- monoclinic Li$_{2}$ZrSn$_{3}$S$_{6}$ [C2/m, #12]: r2SCAN meta-GGA electron density of states mass 0.76 m_e, effective density of conduction states at 300 K 1.6e+19 per cm³, distance to the next conduction band 0.28 eV, hole mass 0.28 m_e, hole density of states mass 0.29 m_e, effective density of valence states at 300 K 4e+18 per cm³
- monoclinic Pb$_{4}$O(BO$_{3}$)(PO$_{4}$) [P2$_{1}$/c, #14]: r2SCAN meta-GGA electron density of states mass 1.1 m_e, effective density of conduction states at 300 K 2.9e+19 per cm³, distance to the next conduction band 0.24 eV, hole mass 4.7 m_e, hole density of states mass 6.2 m_e, effective density of valence states at 300 K 3.8e+20 per cm³
- PbTcF6 [C2/m]: r2SCAN meta-GGA electron density of states mass 21 m_e, effective density of conduction states at 300 K 2.5e+21 per cm³, distance to the next conduction band of its spin 0.00 eV, hole mass 19 m_e, hole density of states mass 22 m_e, effective density of valence states at 300 K 2.6e+21 per cm³
- Rb2Mg2InCl7 [I4/mmm]: r²SCAN+rVV10 electron density of states mass 0.96 m_e, effective density of conduction states at 300 K 2.3e+19 per cm³, distance to the next conduction band 0.29 eV, hole mass 1.6 m_e, hole density of states mass 3.6 m_e, effective density of valence states at 300 K 1.7e+20 per cm³
- Na2In2B2P4O16(OH)2 [P21/c]: r2SCAN meta-GGA electron density of states mass 0.59 m_e, effective density of conduction states at 300 K 1.1e+19 per cm³, distance to the next conduction band 0.25 eV, hole mass 5.5 m_e, hole density of states mass 10 m_e, effective density of valence states at 300 K 8e+20 per cm³
- monoclinic PtSiP [P2$_{1}$, #4]: r2SCAN meta-GGA electron density of states mass 1.7 m_e, effective density of conduction states at 300 K 5.5e+19 per cm³, distance to the next conduction band 0.78 eV, hole mass 0.33 m_e, hole density of states mass 1.0 m_e, effective density of valence states at 300 K 2.7e+19 per cm³
- Ba2CuAmO6 [I4/mmm]: r2SCAN meta-GGA electron density of states mass 7.6 m_e, effective density of conduction states at 300 K 5.3e+20 per cm³, distance to the next conduction band of its spin 0.55 eV, hole mass 11 m_e, hole density of states mass 13 m_e, effective density of valence states at 300 K 1.2e+21 per cm³
- monoclinic LaRhF$_{7}$ [P2$_{1}$/c, #14]: r2SCAN meta-GGA electron density of states mass 38 m_e, effective density of conduction states at 300 K 6e+21 per cm³, distance to the next conduction band of its spin 0.00 eV, hole mass 20 m_e, hole density of states mass 16 m_e, effective density of valence states at 300 K 1.7e+21 per cm³